Relaxed structures from a DFT study of N on O's site near the interface of amorphous Al2O3 on amorphous InGaZnO4

They can include metastable forms and reference structures, such as a clean host or a free molecule. Learned potentials proposed many of the starting structures, and made any amorphous part.

A periodic cell (Al104Ga40In40NO315Zn40, charge +1), relaxed in HSE06:
540
Lattice="11 11 0 -11 11 0 0 0 25.6374" pbc="T T T"
O 7.579 9.434 0.231
O -3.407 9.475 0.21
O 0.278 9.898 0.207
O 0.307 20.9 0.232
Ga -2.664 14.715 0.293
Ga -2.7 3.808 0.396
In 2.591 3.938 0.504
In 2.622 14.925 0.475
O 5.712 7.204 0.648
Zn -4.075 11.235 0.649
Zn 3.583 11.507 0.633
O -5.271 7.202 0.652
Zn 6.95 11.204 0.668
Zn -7.411 11.534 0.698
In -1.582 9.076 1.048
Ga -5.283 5.311 1.07
In -7.376 7.495 1.089
In 3.583 7.509 1.089
O 1.397 7.716 1.126
Ga -5.304 16.307 1.06
O -1.972 16.281 1.078
In -1.581 20.057 1.055
O -1.996 5.355 1.176
In -0.03 6.146 1.158
O -5.184 14.201 1.163
O 5.883 14.186 1.161
In -0.005 17.093 1.184
O 1.443 18.683 1.168
O 3.847 5.389 1.299
O 3.869 16.369 1.291
O -1.916 2.685 1.649
O -7.65 9.804 1.605
O 3.353 9.79 1.577
O 3.095 13.175 1.613
O -1.901 13.641 1.606
Zn 0.009 13.857 1.587
Zn -0.013 2.907 1.695
O 0.419 11.928 1.707
O -7.917 13.195 1.66
O 0.41 0.966 1.793
Zn 1.467 9.665 1.812
Zn -9.522 9.61 1.857
O 0.944 4.498 2.188
O 0.949 15.428 2.189
O -5.19 11.278 2.32
O 5.811 11.265 2.311
O -1.32 7.567 2.541
O -2.189 10.571 2.473
O 8.807 10.553 2.48
O -1.358 18.514 2.534
Ga -5.208 13.101 2.565
Ga 5.813 13.082 2.562
O -4.617 5.553 2.865
O -4.61 16.558 2.853
Zn -2.555 16.774 2.908
Zn -2.534 5.844 3.011
O -6.715 7.685 3.093
O 4.302 7.688 3.093
Ga -0.623 11.296 3.07
Ga 10.364 11.268 3.115
Ga 2.859 13.002 3.412
O 0.427 9.738 3.496
In -6.735 9.869 3.491
In 4.284 9.866 3.457
Ga -8.161 13.009 3.451
Zn -2.152 13.852 3.506
O 0.399 20.694 3.5
Zn -2.167 2.848 3.554
O 1.078 6.723 3.745
O 1.038 17.676 3.71
O 7.154 13.023 3.83
O -3.844 13.053 3.81
O -6.404 13.66 3.893
O 4.607 13.655 3.87
Ga 1.363 4.877 3.979
Ga -0.229 8 3.966
Zn -6.007 15.672 3.969
Zn 4.99 15.66 3.964
Ga 1.353 15.836 3.972
Ga -0.275 18.944 3.968
In -3.63 10.904 4.107
O 2.929 11.338 4.121
In 7.389 10.89 4.153
O -8.097 11.34 4.164
O 1.616 3.001 4.347
O -1.678 4.521 4.308
Zn 2.9 7.11 4.302
In -4.996 7.312 4.285
In 6.031 7.323 4.295
O -1.709 15.542 4.257
Zn 2.855 18.096 4.26
O -4.973 9.371 4.408
O 6.03 9.38 4.42
O 1.667 13.974 4.374
O -0.902 1.433 4.508
O -0.883 12.453 4.478
O 3.214 5.165 4.586
O 3.208 16.167 4.567
O -3.103 6.878 4.972
Zn -9.403 10.159 5.04
Zn 1.625 10.199 5.034
O -8.048 8.804 5.131
O 2.972 8.835 5.143
O -3.109 17.905 5.052
O -2.275 10.06 5.484
O 8.759 10.053 5.515
Ga -5.302 13.404 5.502
Ga 5.705 13.39 5.497
O -4.84 15.21 5.533
O 6.164 15.195 5.521
Zn 0.107 2.959 5.658
Zn 0.136 13.919 5.671
O -0.39 8.121 5.764
O -0.369 19.091 5.762
O 0.854 4.902 5.902
O -4.449 11.865 5.924
O 0.848 15.873 5.886
In -2.778 4.991 5.965
O 6.579 11.871 5.965
In -2.753 15.999 5.958
O -5.938 6.833 6.13
O 5.04 6.836 6.118
In 2.777 4.037 6.399
In 2.786 15.008 6.361
In -2.379 8.22 6.546
In -1.254 11.527 6.468
In 9.765 11.526 6.511
O -6.868 13.329 6.596
O 4.14 13.312 6.583
In -2.34 19.225 6.608
Zn 0.249 6.529 6.715
O -10.189 10.721 6.731
O 0.789 10.73 6.714
Zn 0.27 17.505 6.723
In -7.149 8.273 6.934
In 3.873 8.302 6.939
O -1.279 2.594 7.046
O -1.266 13.585 7.044
Zn -8.271 11.931 7.098
Zn 2.759 11.921 7.122
O 1.48 2.519 7.171
O 1.496 13.509 7.199
O -6.868 10.38 7.286
O 4.15 10.385 7.338
O -1.646 6.309 7.367
Zn -5.369 16.378 7.351
Zn 5.61 16.387 7.384
O -1.61 17.284 7.386
O 1.705 7.68 7.606
O 1.721 18.66 7.617
In -4.645 10.807 7.652
In 6.339 10.823 7.697
O -3.602 4.428 7.79
O -3.961 8.802 7.795
O 7.044 8.824 7.822
O -3.57 15.404 7.784
Ga 0.778 9.289 7.888
Ga 0.803 20.275 7.901
O 3.988 4.496 8.032
O 3.965 15.491 8.003
O -2.573 11.404 8.134
O 8.42 11.416 8.166
In -2.92 13.534 8.516
In 8.058 13.551 8.492
Ga -6.588 13.696 8.55
Ga 4.393 13.721 8.558
O -0.891 20.022 8.614
O -0.884 9.065 8.696
O -4.929 12.862 8.652
O 6.058 12.894 8.669
In 0.211 3.007 8.784
In 0.222 14.017 8.793
Zn -2.491 5.524 9.013
O -6.828 8.311 9.025
O 4.186 8.303 9.033
Zn -2.457 16.483 9.019
O -7.686 12.155 9.116
O 3.331 12.172 9.116
O 5.905 6.104 9.248
Ga -7.14 10.206 9.172
Ga 3.859 10.191 9.246
O -5.092 6.11 9.285
O -9.05 9.744 9.341
O 1.937 9.779 9.306
O -0.059 1.09 9.543
Zn 2.231 7.605 9.548
O -1.599 3.792 9.616
In -4.734 8.143 9.634
In 6.296 8.123 9.636
O -0.079 12.128 9.617
Zn 2.216 18.553 9.581
O -1.568 14.776 9.657
O -5.322 10.355 9.771
O 5.673 10.389 9.829
O 1.638 3.903 9.968
In -1.651 10.892 9.976
In 9.337 10.94 10.006
O 1.611 14.913 10.034
Zn -9.364 11.48 10.13
Zn 1.655 11.543 10.075
Ga -1.038 18.887 10.118
O -2.699 7.054 10.248
Ga -1.047 7.915 10.197
O -2.7 18.042 10.218
Ga 4.654 5.283 10.283
O 0.482 6.974 10.436
O -6.504 14.424 10.365
O 4.486 14.451 10.382
Ga 4.68 16.307 10.372
O 0.441 17.884 10.411
Zn -4.88 12.195 10.551
Zn 6.093 12.278 10.572
O -2.937 12.467 10.569
O 8.046 12.506 10.594
O 3.175 6.415 10.751
O 3.196 17.421 10.777
Ga 2.828 3.003 11.122
Ga 2.841 14.047 11.188
O -1.253 20.364 11.278
O -1.331 9.368 11.36
In 1.198 5.347 11.565
O 3.35 9.39 11.63
In 1.092 16.268 11.638
In -1.867 2.896 11.675
O -8.857 12.413 11.698
O 2.176 12.422 11.676
In -1.812 13.772 11.727
Ga 4.214 7.509 11.93
O 5.839 8.495 11.933
O -7.687 9.353 11.895
O -5.594 5.929 12.046
O 5.392 5.93 11.988
Zn -3.515 6.29 11.982
Ga -6.824 7.518 11.995
O -5.161 8.483 11.976
Zn -3.447 17.229 11.98
O -0.122 3.791 12.164
O -5.787 12.193 12.224
Zn 4.996 10.337 12.314
O 5.215 12.238 12.267
O 0.009 14.452 12.346
O -2.939 4.532 12.41
Zn -6.073 10.317 12.438
O -2.86 15.467 12.356
O 2.788 4.226 12.469
O 2.768 15.254 12.555
O -0.888 1.17 12.728
O -0.938 11.966 12.79
Ga 0.852 12.369 12.929
Ga 2.102 9.123 12.967
Ga 0.933 1.291 13.053
O -2.753 18.753 13.141
Ga -1.239 19.885 13.065
Ga -1.319 8.985 13.184
Zn 4.359 4.782 13.305
O -2.77 7.755 13.277
O 0.455 8.277 13.384
Ga -8.795 9.066 13.362
Zn 4.303 15.908 13.442
O 0.487 19.21 13.44
O 3.172 7.613 13.455
O 3.24 18.341 13.54
O 0.369 16.551 13.612
O 0.665 5.604 13.706
Ga 6.663 8.449 13.737
O 1.59 10.722 13.719
Ga -5.082 12.992 13.681
Ga 5.889 13.049 13.738
O -3.243 13.134 13.724
Ga -4.401 8.414 13.8
O 7.748 13.206 13.822
Al -0.014 4.018 13.908
O -9.589 10.734 13.907
O 6.262 10.215 14.019
O -5.131 14.813 14
Al -3.229 15.007 14.019
Al -3.282 4.065 14.076
O -4.827 10.165 14.109
O 5.823 14.85 14.052
Al 0.057 14.899 14.159
O 0.969 2.612 14.308
O 0.964 13.365 14.418
O 9.452 9.919 14.521
Al 0.622 7.018 14.666
O -1.511 9.934 14.728
In 9.306 12.048 14.702
Al 0.502 17.896 14.666
O -1.543 3.92 14.813
In -1.735 12.064 14.818
O -1.602 14.678 14.866
O -3.517 16.562 14.89
O -3.586 5.554 15.086
O 5.627 7.601 15.077
O 4.08 5.653 15.164
Al 3.651 7.46 15.201
O -8.051 9.193 15.166
O -5.335 7.577 15.252
O -5.742 12.433 15.348
Al -7.468 7.47 15.358
O 3.173 9.321 15.391
Al 1.825 10.5 15.435
O 4.054 16.661 15.389
O 5.331 12.432 15.452
Al -9.212 10.425 15.643
Al 6.278 10.928 15.628
Al -5.185 16.57 15.631
O -0.93 18.223 15.621
O 1.992 6.784 15.725
O -0.8 7.267 15.655
Al -4.885 10.92 15.705
O 1.875 17.694 15.704
O 3.025 3.36 15.828
Al -5.242 5.657 15.846
O 3.043 14.327 15.909
Al 2.451 5.02 16.032
Al -2.375 6.507 16.022
O 0.658 15.216 16.015
Al -1.298 19.959 16.006
Al 1.337 2.482 16.074
Al 2.397 15.989 16.106
Al -2.541 17.494 16.112
O 7.906 11.306 16.178
O -3.257 11.353 16.234
Al 1.374 13.447 16.16
O -0.534 1.865 16.338
O 8.044 8.289 16.299
Al -1.183 8.986 16.251
O 0.547 9.65 16.308
O -8.777 11.968 16.273
O 0.68 4.221 16.366
O -2.877 8.222 16.367
O 2.225 11.881 16.389
Al -6.426 13.755 16.378
O 0.327 20.687 16.425
O -0.529 12.85 16.523
Al 4.56 13.714 16.506
Al -1.184 3.581 16.634
O 5.585 9.773 16.74
Al -1.306 14.535 16.714
O -5.307 15.086 16.71
O -5.577 9.742 16.815
O 5.694 15.068 16.84
Al 6.368 8.093 16.936
Al -4.563 8.201 16.934
Al 3.918 9.404 16.979
O 8.069 13.884 17.146
O -4.344 17.303 17.101
O -2.057 5.178 17.182
O 4.028 7.654 17.184
O -2.104 16.148 17.214
O -7.157 7.672 17.297
O -3.022 13.866 17.276
O -4.419 6.359 17.385
Al -3.727 4.4 17.585
Al 7.978 12.233 17.66
Al -3.822 15.456 17.654
O 2.564 5.193 17.797
O -8.417 10.21 17.824
Al -3.172 12.2 17.786
Al -6.935 9.317 17.868
O -6.697 12.95 17.91
O 2.437 16.188 17.871
Al 1.073 9.617 18.02
O 1.456 2.405 18.113
O 2.872 10.171 18.06
Al -8.284 12.083 18.096
O 4.216 12.951 18.099
O 1.487 13.552 18.077
Al 0.869 20.523 18.131
Al 2.726 6.888 18.173
O -0.87 9.112 18.331
Al 2.568 12.024 18.29
Al 1.097 4.289 18.447
O 1.354 7.946 18.424
Al 2.692 17.834 18.375
O -0.717 3.482 18.502
O 6.511 11.684 18.479
O -0.728 14.509 18.508
O 6.622 8.498 18.646
O -4.566 11.531 18.649
O 1.342 18.911 18.613
O -0.893 19.966 18.601
O -4.328 8.487 18.707
Al -0.189 12.782 18.667
Al 1.106 15.265 18.705
Al -0.16 1.787 18.821
O 0.118 5.754 18.824
O 0.771 11.179 18.775
O -1.75 11.827 18.751
O 9.224 11.904 18.828
O 0.086 16.697 19.01
Al -1.553 5.078 19.14
Al -3.796 6.802 19.135
Al -0.307 7.458 19.132
O -10.553 10.975 19.1
Al -1.641 16.013 19.248
O -3.502 4.803 19.299
O -2.049 6.883 19.255
Al -0.321 18.381 19.347
Al 5.372 12.735 19.405
O -3.601 15.667 19.389
O -2.068 17.787 19.409
Al 6.246 10.13 19.46
Al -5.899 12.515 19.485
O -6.514 9.341 19.643
Al -1.488 10.304 19.592
Al 9.569 10.328 19.593
O 3.378 6.64 19.807
Al 7.377 7.385 19.781
Al -4.642 9.971 19.786
O -7.669 11.878 19.848
O 3.499 17.69 19.942
O 4.778 9.302 20.126
O 2.862 11.892 20.126
O 1.792 4.15 20.251
N 7.856 10.023 20.308
O 1.93 15.169 20.35
O -4.997 6.42 20.399
O -2.985 10.128 20.45
O 0.364 12.906 20.449
O -5.081 13.806 20.484
O 6.199 13.902 20.461
O 0.382 1.84 20.56
O 5.991 6.561 20.561
Al 4.568 7.633 20.629
Al -6.152 7.771 20.74
Al 1.104 11.202 20.657
O 5.479 11.552 20.718
Al -4.827 15.654 20.775
Al 6.265 15.692 20.843
O -1.232 4.776 20.871
Al 2.844 5.386 20.941
O 0.081 7.576 20.869
O 2.112 9.633 20.87
O -9.022 9.759 20.933
Al -7.307 10.478 20.939
Al 3.729 10.537 20.919
Al -10.205 11.121 20.896
O -5.449 11.351 20.883
O 7.703 8.673 21.036
O -0.484 10.35 20.998
O -1.269 15.687 20.981
Al 2.986 16.417 21.053
O 0.086 18.489 21.075
O -4.816 8.82 21.441
O 10.106 10.435 21.393
Al 1.208 3.022 21.487
Al 1.325 13.918 21.47
O 4.32 4.607 21.585
Al -0.068 5.943 21.632
O 4.435 15.542 21.638
Al 1.642 8.132 21.754
Al -4.441 12.67 21.814
Al 6.682 12.712 21.835
Al 0.059 16.734 21.822
Al 1.671 19.125 21.822
O 1.683 6.175 22.016
O -7.39 8.222 22.015
O 3.566 7.935 22.054
Al -3.396 9.63 22.092
Al 8.293 9.981 22.111
O 1.842 17.24 22.117
O -2.764 13.314 22.239
O -3.692 4.851 22.339
O 8.369 13.352 22.33
O -3.813 15.829 22.314
Al -1.947 4.197 22.41
Al -2.154 15.113 22.387
O 1.059 11.426 22.495
O 2.724 13.443 22.547
O -8.379 13.522 22.526
O -10.006 11.42 22.648
O 0.475 14.945 22.613
O 0.143 3.762 22.657
O 3.931 10.885 22.723
O -7.156 10.965 22.746
Al -0.354 10.231 22.788
O 7.041 11.081 22.838
O -1.925 9.09 22.938
Al 4.183 14.35 22.926
Al -6.875 14.414 22.901
O -1.183 5.999 23.024
O -4.009 11.105 22.988
O -5.418 13.417 23.122
O 5.663 13.393 23.12
O -1.14 16.927 23.147
Al -0.27 21.231 23.199
O 0.746 8.792 23.253
Al 2.522 11.812 23.282
Al -8.519 11.907 23.343
O 0.859 19.807 23.354
O -1.777 20.16 23.368
O -5.894 6.433 23.587
Al -6.817 7.875 23.632
Al -4.339 5.754 23.728
O 5.056 6.33 23.73
Al -1.688 7.501 23.746
Al 4.159 7.782 23.668
Al -5.654 10.82 23.704
Al 5.436 10.759 23.659
Al -4.37 16.712 23.743
Al -2.307 12.671 23.844
Al -1.653 18.425 23.852
Al 8.809 12.844 23.987
O 5.434 9.035 24.093
O -0.982 11.51 24.122
O -3.373 7.182 24.197
O -5.627 9.121 24.228
O -1.676 14.504 24.174
O -3.365 18.116 24.2
O 10.058 11.623 24.337
Al 0.116 14.917 24.301
O -1.679 3.611 24.362
Al 0.12 3.925 24.381
O 4.122 14.443 24.693
O -6.951 14.473 24.675
O 2.848 8.035 24.777
O 2.888 18.976 24.794
O 2.169 11.5 24.937
Al 1.051 8.379 25.005
O -8.826 11.566 25
Al -5.295 13.634 25.013
Al 5.749 13.577 25.021
O -4.261 15.579 25.133
Al 1.112 19.329 25.075
O -4.253 4.651 25.154
O 1.029 5.161 25.196
O -0.726 7.656 25.23
Al -4.423 8.225 25.182
Al 6.588 8.187 25.155
O 5.24 11.727 25.157
O -5.801 11.797 25.196
O -3.492 12.933 25.165
O 7.515 12.915 25.193
O 1.035 16.091 25.227
O 0.578 13.541 25.308
O -0.663 18.605 25.314
O 0.651 2.613 25.427
Al 0.455 11.719 25.45
Al 0.496 0.781 25.598
